First-principles data

According to r²SCAN, the Ti-Co-Cu compound Ti4CoCu3 [P4mm, No. 99] has a lowest optical phonon at the zone centre (negative if imaginary) of 57.46 cm⁻¹.
At the r²SCAN level, wurtzite cadmium(II) oxide [P6_3mc, No. 186] (+1% uniaxial strain along [1-100]) shows a lowest optical phonon at the zone centre (negative if imaginary) of 58.80 cm⁻¹.
At the HSE06 level, N1 S1 Y2 [R3m, No. 160] shows a lowest optical phonon at the zone centre (negative if imaginary) of 148.9 cm⁻¹.
At the PET-OMat-S (machine-learned potential) level, iron vanadium fluoride (FeVF6) [Fm-3m, No. 225] (on the lattice of FeNbF6) shows a lowest optical phonon at the zone centre (negative if imaginary) of 100.4 cm⁻¹.
At the rVV10 level, S4 Te2 Ti3 [P-3m1, No. 164] shows a lowest optical phonon at the zone centre (negative if imaginary) of 21.58 cm⁻¹.
At the SevenNet-0 (machine-learned potential) level, C1 N3 Ta1 Ti3 [P-6m2, No. 187] shows a lowest optical phonon at the zone centre (negative if imaginary) of 109.0 cm⁻¹.
At the HSE06 level, lead titanium niobium oxide (Pb2TiNbO6) [P4/mmm, No. 123] (+1% biaxial strain in the (001) plane) shows a lowest optical phonon at the zone centre (negative if imaginary) of -55.08 cm⁻¹.
At the HSE06 level, the V-Mo-Au compound V2MoAu [P4/mmm, No. 123] (on the lattice of Ti2MoAu) shows a lowest optical phonon at the zone centre (negative if imaginary) of 91.08 cm⁻¹.
According to SevenNet-0 (machine-learned potential), PbCdSSe [C2/m] has a lowest optical phonon at the zone centre (negative if imaginary) of 17.38 cm⁻¹.
At the PET-OMat-S (machine-learned potential) level, molybdenum diboride [P6_3/mmc, No. 194] (on the lattice of CrB2) shows a lowest optical phonon at the zone centre (negative if imaginary) of 136.1 cm⁻¹.
At the SevenNet-0 (machine-learned potential) level, lead titanium tin oxide (PbTi2SnO6) [Amm2, No. 38] shows a lowest optical phonon at the zone centre (negative if imaginary) of 53.99 cm⁻¹.
According to HSE06, ScAgZnAl [F-43m] (+2% biaxial strain in the (001) plane) has a lowest optical phonon at the zone centre (negative if imaginary) of 117.5 cm⁻¹.
At the PBEsol level, barium bismuth niobium oxide (Ba2BiNbO6) [R-3, No. 148] (-1% biaxial strain in the (0001) plane) shows a lowest optical phonon at the zone centre (negative if imaginary) of -46.04 cm⁻¹, a mean electronic relative permittivity of 6.040, a long-wavelength refractive index (mean over directions) of 2.458 and a birefringence (extraordinary less ordinary index) of -0.015.
According to PBEsol, tungsten tantalum titanium carbide (WTaTiC3) [P-6, No. 174] has a lowest optical phonon at the zone centre (negative if imaginary) of 106.7 cm⁻¹.
At the PBEsol level, barium lanthanum niobium oxide (Ba2LaNbO6) [C2/m, No. 12] (+2% uniaxial strain along [100]) shows a lowest optical phonon at the zone centre (negative if imaginary) of 37.89 cm⁻¹.
At the PET-OMat-S (machine-learned potential) level, As3 P5 Tc2 [P1, No. 1] (on the lattice of Mn2As3P5) shows a lowest optical phonon at the zone centre (negative if imaginary) of 103.6 cm⁻¹.